Compound	Symmetry	Case	Theory	Remark	γ_surf [J/m^2]
tetragonal B2 Ni5 Si1	#140	(114) facet, no spin	r²SCAN	-	2.16
tetragonal B2 Fe5 W1	#140	(102) facet	r²SCAN	-	2.06
tetragonal Li14 Sn1 Zn1	#123	(101) facet	r²SCAN	-	0.55
norbergite-type Fe₃BO₆	-	(121) facet	r²SCAN+U	-	1.28
cubic FeSi₂ (iron disilicide)	#225	(111) facet	r²SCAN	-	1.48
tetragonal Ga1 Li5 S4	#111	(100) facet, another cut	r²SCAN	may be polar	1.65
CsK4BaMg8Ga8(NO)F48·2H2O	P1	(011) surface	r²SCAN	-	0.63
cubic Cr4 Cu1 S8 Sc1	#216	(100) facet	r²SCAN	-	0.58
Ta5Re2Os8Al5	I4/m	(310) surface	r²SCAN	-	3.24
half-Heusler MnNiSb	-	(111) facet	r²SCAN	-	1.38
orthorhombic BO (boron monoxide)	#58	(110) facet	r²SCAN+rVV10	-	0.28
orthorhombic In3 Na1	#62	(201) facet	r²SCAN	perhaps lowered by a distortion	0.44
hexagonal Fe4 Pd1 Ru3	#187	(101̄0) facet	r²SCAN	-	2.12
Rb3SbTe4	Pnma	(100) surface	r²SCAN+rVV10	-	0.27
orthorhombic H5 Li1 Na4	#71	(010) facet	r²SCAN	-	0.25
hexagonal Co27 Cr3 Pt10	#187	(0001) facet	r²SCAN	-	2.09